Computed values

Q: What does GGA-PBE give for VWO$_{4}$ [P2/m, monoclinic] (+1.5% uniaxial strain along [001])?
A: The average volume per atom is 10.8 Å³ per atom.

Task: estimate the optB88-vdW result for SnTiSr$_{2}$O$_{6}$ [I4/m, tetragonal].
Answer: average volume per atom 13.0 Å³ per atom

Task: estimate the GGA-PBEsol result for WSiC2 [P3m1].
Answer: average volume per atom 11.4 Å³ per atom

Q: What does MACE-MPA-0 (machine-learned potential) give for AlCuCoTi [Pmmm, orthorhombic]?
A: The average volume per atom is 13.0 Å³ per atom.